Computed values

compound  space group  method  E_form [eV/atom]
KBa2SrTi2Ta2O12  P-4m2  r2SCAN meta-GGA  -3.26
rhombohedral Mg3H4O  R-3m  r2SCAN+rVV10  -0.90
Ag3CuZnBeSi2Se7S  P1  r2SCAN meta-GGA  -0.49
cubic Zn12NiTh  Fm-3c  DFT-LDA  -0.24
monoclinic AlFePrNaO6  P2_1/m  r2SCANh  -2.46
rhombohedral Ru3Zr2SiTe  R3m  r2SCAN meta-GGA  -0.58
cubic VMg3Se4  Pm-3m  r2SCAN+rVV10  -1.34
cubic AuMgSb  F-43m  r2SCAN+rVV10  -0.46